Computed values

Crystal	Case	Functional	Remark	log10 r (r in s⁻¹ per free site), from the gas phase at 1 Torr and 400 °C	log10 r (r in s⁻¹ per free site), from the gas phase at 1 Torr and 600 °C	log10 r (r in s⁻¹ per free site), from the gas phase at 1 Torr and 800 °C	log10 r (r in s⁻¹ per free site), from the gas phase at 1 Torr and 1000 °C	log10 k (s⁻¹) for barrier crossing from the adsorbed state, 400 °C	log10 k (s⁻¹) for barrier crossing from the adsorbed state, 600 °C
clean Si(001) 2×1	reaction Si4H10(g) → Si2H5* + Si2H5* (dissociative adsorption; the two halves go to the two atoms of one dimer) at whichever two nearby dimer atoms give the lowest path (bare Si and bare Si), 2.36 nm² cell	transition-state theory on rev-vdW-DF2//r²SCAN+rVV10	r2SCAN+rVV10 missed its lab check on barriers	2.5	1.7	1.3	1.0	9.3	9.9